{"formula": "cubic Gd3Cu3Sb4", "sg": "I-43d, no. 220", "xc": "DFT (r2SCAN)", "remark": "the magnetic order is undecided", "net spin moment [μ_B/atom]": 0.70}
{"formula": "orthorhombic LiCdCl3", "sg": "Pnma, no. 62", "xc": "r²SCAN+rVV10", "net spin moment [μ_B/atom]": 0.00}
{"formula": "trigonal Cs2PtC2", "sg": "P-3m1, no. 164", "xc": "DFT (r2SCAN)", "net spin moment [μ_B/atom]": 0.00}
{"formula": "tetragonal Li2BeI4", "sg": "I-42m, no. 121", "xc": "r²SCAN+rVV10", "net spin moment [μ_B/atom]": 0.00}
{"formula": "orthorhombic NaSn4Te5", "sg": "Immm, no. 71", "xc": "r²SCAN+rVV10", "net spin moment [μ_B/atom]": 0.00}
{"formula": "Hg2CdO2(SO4)", "sg": "P-1", "xc": "r²SCAN+rVV10", "net spin moment [μ_B/atom]": 0.00}
{"formula": "TaFeP", "sg": "Pnma", "xc": "r²SCAN+rVV10", "net spin moment [μ_B/atom]": 0.00}
{"formula": "tetragonal AgAlGeSe4", "sg": "I-4, no. 82", "xc": "r²SCANh", "net spin moment [μ_B/atom]": 0.00}
{"formula": "tetragonal Cu2BeGeS4", "sg": "I-42m, no. 121", "xc": "DFT (r2SCAN)", "net spin moment [μ_B/atom]": 0.00}
{"formula": "2H-WSe2", "sg": "P63/mmc", "xc": "optB86b-vdW", "net spin moment [μ_B/atom]": 0.00}
{"formula": "tetragonal Ca2Pd6As2P3", "sg": "I4/mmm, no. 139", "xc": "DFT (r2SCAN)", "net spin moment [μ_B/atom]": 0.00}
{"formula": "orthorhombic Fe7Ni5", "sg": "Cmmm, no. 65", "xc": "DFT (r2SCAN)", "net spin moment [μ_B/atom]": 1.99}